DFT results

According to rev-vdW-DF2, Co(cyclo[C(CHCH3)CHCHCHCH])(EtCp) adsorbed on Co/Si-terminated CoSi2(110) has a shortest Co–Si bond length between adsorbate and surface of 2.27 Å, a shortest C–Co bond length between adsorbate and surface of 2.14 Å, a shortest C–Si bond length between adsorbate and surface of 1.89 Å, a length of the longest C-C bond within the adsorbed species of 1.54 Å and a largest Co-C bond length inside the adsorbate of 2.22 Å. According to rev-vdW-DF2, Co(CO)3(NO) on Co/Si-terminated CoSi(100) with 2.6 preadsorbed N(CH3)2 per nm² (1.17 nm² cell) (remark: a pose with a barely broken bond is lower; an adsorbed state may be short-lived; it may split as it lands) has a shortest Co–Si bond length between adsorbate and surface of 2.33 Å, a shortest Co(adsorbate)–Co(surface) bond length of 2.68 Å, a shortest C–Co bond length between adsorbate and surface of 1.80 Å, a shortest N–Co bond length between adsorbate and surface of 1.87 Å, a shortest O–Si bond length between adsorbate and surface of 1.78 Å and a largest Co-C bond length inside the adsorbate of 2.16 Å.